Simulation summary

- hexagonal La2O3(0001) hydroxylated to 10.0 OH/nm², reaction O-H* + O-ZrCl3* → (O)2ZrCl2* + HCl (later ligand exchange; following O-H* + ZrCl4 → O-ZrCl3* + HCl; the grafted Zr is bonded to one O and two OH of the surface), 1.20 nm² surface cell: RPBE//r²SCAN+rVV10 (remark: not checked against measurements; may be largely strain; other bonds change too) reaction energy including product desorption 1.61 eV, ΔE_rxn (adsorbed products, before desorption) 1.25 eV, energy required to desorb the gaseous product 0.36 eV
- amorphous InGaZnO4 (cooled at 3 K/ps), Zn atom (bonded to 5 O; 2.98 Å from the defect) at interstitial H (charge +1; as a hydroxyl; nearest metals In at 2.6 Å, In at 2.6 Å, In at 2.6 Å, Zn at 2.7 Å and Zn at 3.0 Å): r2SCAN (remark: such values missed their lab check; a learned potential made the glass) QCC C_Q for Zn-67 11.5 MHz, asymmetry parameter of the nuclear quadrupole interaction 0.88
- As substituting for the Si of a Si dangling bond back-bonded to two N and one O, near the Si4O5N2/Si(001) interface, 4.1 Å from interface 1 on the amorphous Si4O5N2 side: HSE06 (remark: one site in one model; one charge is only metastable; this method missed its lab check) (0/-1) charge transition level above the Si VBM 1.23 eV
- amorphous In-Ga-Zn-O (In:Ga:Zn = 1:2:1), O atom (bonded to 2 In and 2 Zn; 3.95 Å from the defect) at an O vacancy (charge 0; the missing O was bonded to 1 In and 3 Ga; nearest metals Ga at 1.4 Å, In at 2.0 Å, Ga at 2.3 Å, Ga at 2.6 Å and Ga at 3.5 Å): LAK on r²SCAN geometries (remark: such values missed their lab check; a learned potential made the glass) electric quadrupole coupling constant C_Q of the O-17 nucleus -1.94 MHz
- bilayer of H-WSeTe (Te-W-Se from the bottom) on H-WSeTe (Se-W-Te from the bottom) sliding from AbA BaB to AbA CbC stacking, stacking order: bottom → top, anions: uppercase: LDA (remark: not checked against measurements) lattice constant (fixed at the monolayer value) 3.363 Å, barrier to interlayer sliding (initial stacking AbA BaB) 68.26 meV per unit cell, interlayer sliding barrier per unit area starting from the AbA BaB configuration 6.971 meV Å⁻², energy barrier to leaving the AbA CbC stacking order by sliding 0.19 meV per unit cell, peak interlayer shear stress on sliding from AbA BaB stacking 1234 MPa
- monoclinic zirconium oxide in P2_1/c, Sr-for-Zr substitution next to F at an interstitial site, defect charge of -3: r2SCAN Bader charge of one O atom 3.0 Å from the defect center -1.36 e, Bader charge of one O atom 3.2 Å from the defect center -1.36 e, Bader charge of one Zr atom 3.2 Å from the defect center 2.66 e, average Bader charge of 2 O atoms 3.4 Å from the defect center -1.33 e, Bader charge of one O atom 3.6 Å from the defect center -1.35 e, Bader charge of one O atom 3.7 Å from the defect center -1.36 e
- clean Ge(001)-(2×1) surface, εxx = εyy = −1.5%, reaction SiH3CH3(g) → SiH2CH3* + H* (dissociative adsorption) at the two atoms of one dimer (bare Ge and bare Ge), 2.48 nm² surface cell: transition-state theory on r²SCAN+rVV10 (remark: this method missed its lab check on barriers) log10 r (r in s⁻¹ per free site), from the gas phase at 1 Torr and 300 °C 0.4, log10 r (r in s⁻¹ per free site), from the gas phase at 1 Torr and 400 °C 0.6, log10 r (r in s⁻¹ per free site), from the gas phase at 1 Torr and 500 °C 0.8, common logarithm of the rate constant in s⁻¹ for the adsorbed reactant to cross the barrier at 300 °C 6.8, common logarithm of the rate constant in s⁻¹ for the adsorbed reactant to cross the barrier at 400 °C 7.6, common logarithm of the rate constant in s⁻¹ for the adsorbed reactant to cross the barrier at 500 °C 8.2
- C in Fd-3m, Rh on C's site, charge 0, spin 1/2, about C3v symmetry, nucleus: C with 3 C at 1.49 Å and 1 Rh at 1.83 Å, with the most spin: r²SCAN on HSE06 geometries (remark: in a test radical the isotropic part was over 25% off the all-electron value) ¹³C Fermi contact term a 70.8 MHz, dipolar part of the ¹³C hyperfine interaction, (A∥ − A_iso)/2 44.5 MHz
- amorphous In-Ga-Zn oxide (In:Ga:Zn = 2:1:2), Zn atom (bonded to 4 O; 2.49 Å from the defect) at interstitial H (charge +1; as a hydroxyl; nearest metals Zn at 2.5 Å, Ga at 2.5 Å, Zn at 2.5 Å, In at 2.7 Å and In at 2.7 Å): LAK on r²SCAN geometries (remark: such values missed their lab check; a learned potential made the glass; includes a lasting rearrangement of the glass) QCC C_Q for Zn-67 24.2 MHz
- HfO2 in Pca21, La on Hf's site next to Ta on Hf's site, in its lowest form at each charge: HSE06 (remark: the supercell may bias an open shell's anisotropy; not checked against measurements) gradient of formation energy against tensile biaxial strain, (001) plane, charge -3, p-type limit (EF at VBM) -205 meV/%, strain derivative of the defect formation energy under uniaxial tension along [100], charge state -3, Fermi level at the VBM -26 meV/%
- missing oxygen atom near the interface of o-HfO2(100) on a-Al2O3, layer: amorphous Al2O3, distance from interface 2: 0.1 Å, bonded atoms: 2 Al + 2 Hf: HSE06 (remark: one site in one model; the glass itself may hold the carrier; this method missed its lab check) (0/-1) charge transition level above the VBM of orthorhombic HfO2 5.37 eV, (0/-1) transition level below the conduction band minimum of orthorhombic HfO2 0.66 eV, defect level (0/-1) above EV of a-Al2O3 4.87 eV, E_CBM(a-Al2O3) − ε(0/-1) 0.56 eV, (-1/-2) charge transition level above the VBM of orthorhombic HfO2 5.47 eV, (-1/-2) transition level below the conduction band minimum of orthorhombic HfO2 0.56 eV
- 4H-silicon carbide, Mg-for-Si substitution next to F at an interstitial site, 4H polytype, charge +1, spin 1, on the quasi-cubic site of Si, about Cs symmetry, nucleus: Si with 4 C at 1.85 to 1.89 Å, 1.85 Å from the atom with the most spin, mean of 2 alike, the lower in isotropic coupling's size of 2 such: PBEsol on HSE06 geometries site spin magnetisation (Voronoi-cell integration) 0.006 electrons
- short-circuited WN/wz-Zn0.67Mg0.33O/WN heterostructure (W-terminated electrodes, all layers (0001)-oriented), film 8 cation planes thick, ordered alloy with zigzag chains of the rarer cation, NiAs-type WN electrodes strained to fit it, single polarization domain: r²SCAN+rVV10 (remark: not checked against measurements; an interface reacted; carriers spilled into the film in r2SCAN+rVV10, so barriers and fields reflect a pinned band edge, not the interface) out-of-plane polarisation at the film centre normalised to the bulk value 100 %
- β-Si3N4(0001) with 6.0 Si-H and 6.0 NH per nm², O atom (in HO2; bonded to H and O; donating an H bond to N) of reacted O2 (turned into HO2 (with H from the slab, on Si)), adsorbate coverage of 0.67 per nm²: PBEsol ΔSCF on r²SCAN+rVV10 geometries (remark: not checked against measurements; other products may be lower; less sure, as electrons probably drifted into a level that the hole pulls down) O 1s core-level shift with respect to O bound to 2 H atoms in gaseous H2O -2.49 eV
- F on O's site in amorphous In-Ga-Zn oxide (In:Ga:Zn = 1:3:6), at an O site originally bonded to Ga at 1.82 Å, Ga at 1.90 Å, Zn at 2.02 Å: r2SCAN (remark: a learned potential made the glass; not checked against measurements; one site in one model) Fermi level, counted upwards from the conduction band minimum, at which the ion takes two electrons and parts into a neutral O vacancy and a distant ion (charge +1) 0.15 eV
- a regular Ge-Ge bond near the interface of GeO2 on Ge(001), 1.1 Å into the Ge from interface 1, total charge 0, reaction: Ge-Ge + HCl → Ge-Cl + H-Ge: r²SCAN+rVV10 (remark: one path at one site in one model; may include a change elsewhere in the stack; an end point may not be fully relaxed; the path dips below its end; not checked against measurements) energy of the final state with respect to the neutral site plus free HCl 1.50 eV
- MgO in Fm-3m, F on O's site next to Sc on Mg's site, charge +1, spin 1/2, about C2v symmetry: HSE06 total fluorine spin population 0.04 electrons, total magnesium spin population 0.06 electrons, total oxygen spin population 0.14 electrons, total scandium spin population 0.76 electrons
- bare rutile SnO2(110), ordered monolayer of the phosphonic acid C2H7O3P (R-PO(OH)2 → RPO3H* + H*, R = ethyl, H* on a surface anion), surface density 2.33 molecules per nm², 1 in each cell: rev-vdW-DF2 (remark: sensitive to the slab's thickness; protons moved, so the layer isn't quite the equation's product) mean number of adsorbate–substrate bonds 2 per molecule, bond length ⟨r(O_mol–Sn_surf)⟩ 2.07 Å
- cubic cadmium telluride, Ta-for-Cd substitution: HSE06 spectral width of the emission at room temperature (e⁻ capture, initial q = +2) 0.25 eV
- gaseous SiMe2(vinyl), name: dimethyl(vinyl)silicon: G0W0@ωB97X-D3(BJ)//ωB97X-D3(BJ) (remark: not checked against measurements) IE of occupied level 7, numbered from the top with degenerate levels merged 13.9 eV, IE of occupied level 8, numbered from the top with degenerate levels merged 14.5 eV, IE of occupied level 9, numbered from the top with degenerate levels merged 14.6 eV, IE of occupied level 10, numbered from the top with degenerate levels merged 15.1 eV, IE of occupied level 11, numbered from the top with degenerate levels merged 16.2 eV, IE of occupied level 12, numbered from the top with degenerate levels merged 19.0 eV
- near-interface O vacancy in SiO2/4H-SiC(11-20), 3.2 Å into the amorphous SiO2 from interface 1, total charge 0, reaction: Si-Si + H2 → Si-H + H-Si: HSE06 (remark: one path at one site in one model; may include a change elsewhere in the stack; not checked against measurements) relative energy of the initial state (zero: separated neutral site and H2 gas molecule) 0.11 eV, ETS − E(site⁰) − E(H2, gas) 2.75 eV, energy of the final state with respect to the neutral site plus free H2 -0.05 eV
- isolated Al adatom at an Ni-alloyed B-type step edge on Al(111) (Ni in alternate edge sites): RPBE (remark: the same calculation in r2SCAN+rVV10 missed its lab check on barriers; the adatom is metastable, as it's lower once it enters or rearranges the surface; the clean slab's structure differs between functionals; the added element's arrangement is assumed) barrier to adatom hopping along the ascending step edge, on the lower terrace side 0.570 eV
- hydroxylated (101) face of α-cristobalite SiO2 with 4.9 OH nm⁻² present as single silanols, gain peak (mostly the symmetric C-H stretch of CH3 bonded to N) in the infrared difference spectrum (after less before, reacting groups only, field normal to the surface, 20 cm-1 line width) of the step O-H* + Mo(NMe2)4 → O-Mo(NMe2)3* + HNMe2, cell area 1.6 nm²: r²SCAN+rVV10 (remark: such values missed their lab check in r2SCAN+rVV10; the product may have lower forms) harmonic wavenumber 2957 1/cm
- H-covered Si(001)-2×1, neutral Al atom on Si's site, 2.36 nm² cell: r²SCAN+rVV10 (remark: its k-points omit Γ, so the gap may be too wide) highest occupied level of the slab (with Al in the top atomic layer, without that site's H, relative to vacuum) -4.94 eV, lowest unoccupied level of the slab (with Al in the top atomic layer, without that site's H, relative to vacuum) -3.61 eV
- H interstitial near where pseudomorphic Al0.5Ga0.5N meets the (0001) face of GaN, 6.3 Å into Al0.5Ga0.5N from interface 1, Ga-face (0001) GaN against Al0.5Ga0.5N, bonded to 1 Ga + 1 N at charge +1 and to 1 Al + 2 Ga at charge -1: HISS (remark: one site in one model; one charge is only metastable; the H stays a proton, with its electrons on the stack's own atoms; its depth differs with its charge; the same calculation in HSE06 missed its lab check) thermodynamic charge transition level ε(+1/0) referenced to the GaN valence band maximum 4.26 eV
- fluorinated (0001)-oriented alpha-phase Al2O3, fluorine areal density 10.2×10¹⁴ cm⁻², reaction Al(OiPr)* + F* + iPrOH(g) → Al(OiPr)2* + HF(g) at a top Al atom (originally bonded to 3 F and 3 O), restructured surface, 1.37 nm² supercell: r²SCAN+rVV10 (remark: not checked against measurements; the surface has many rebuilt forms, and lower ones may exist) reaction energy ΔE for taking up the ligand -0.47 eV
- tungsten carbide in P-6m2, freestanding 0.71-nm-thick (0001)-oriented thin film, 5 atomic layers, W-terminated on both sides, ordered F adlayer of 6.8 atoms/nm² on the top surface, T = 300 K, transport along [1-100]: PBEsol + non-self-consistent spin-orbit coupling on rescaled r²SCAN geometries (remark: not checked against measurements) conductance per unit width in the ballistic limit (Fermi energy shifted by -0.2 eV) 5.14 G₀/nm, conductance per unit width in the ballistic limit (Fermi energy shifted by -0.1 eV) 5.24 G₀/nm, conductance per unit width in the ballistic limit (Fermi energy shifted by +0.1 eV) 4.98 G₀/nm, conductance per unit width in the ballistic limit (Fermi energy shifted by +0.2 eV) 4.87 G₀/nm
- Si substituting for Sc at the coincidence interface of Al3Sc(111) with Si-terminated 3C-SiC(111), substituting on the most compressed Sc site, one solute atom per 1.16 nm², matched at 4:13 surface cells, rotated by 13.9°, SiC strained by 4.1% and 4.1%: r2SCAN (remark: not checked against measurements; an idealized interface, with no sites tried inside the SiC) bulk-to-segregation-site energy difference for the solute, substitutional in bulk Al3Sc as reference (negative = exothermic segregation) -1.82 eV
- C_N-doped cubic BN (F-43m) at 3.12% N-site occupancy (2.7×10^21 cm^-3), periodic dopant array, charge state q = 0, cell fixed to the undoped r2SCAN lattice, local symmetry -43m, no SOC: LAK on r²SCAN geometries (remark: not checked against measurements; another form is close in energy, and other methods may prefer it) band velocity at EF normalised to the undoped value after correction for band folding by the dopant array 0.93, spectral weight of the band crossing EF after unfolding 71 %, C-projected weight of the band at EF 14 %, projected weight of the undoped band on the atom to be replaced, at the Fermi surface 2.6 %
- gaseous Te(NEt2)(OH), name: (diethylamido)(hydroxo)tellurium: G0W0@ωB97X-D3(BJ)//ωB97X-D3(BJ) (remark: not checked against measurements) IE of occupied level 20, numbered from the top with degenerate levels merged 27.8 eV, IE of occupied level 21, numbered from the top with degenerate levels merged 30.3 eV
- bilayer of PtSSe (S-Pt-Se from the bottom) on PtSSe (Se-Pt-S from the bottom) midway between AcB CbA and AcB AcB stacking, stacking order: bottom → top, anions: uppercase: r²SCAN+rVV10 (remark: not checked against measurements) E_rel (reference: AcB CbA stacking) 8.48 meV per unit cell, interlayer spacing d (between the facing atomic planes) 3.001 Å
- NbC in Fm-3m, Rh on C's site, rich limits set by the pure elements or spontaneous vacancies, ignoring other compounds: r2SCAN (remark: not checked against measurements) solution energy of Rh under Nb-rich conditions, relative to bulk Rh 3.27 eV, solution energy of Rh under C-rich conditions, relative to bulk Rh 3.33 eV